Computed values

Calculations on InGaS2 (space group I4/mcm) with PET-OMAD-S (machine-learned potential) yield a bulk modulus of 37 GPa.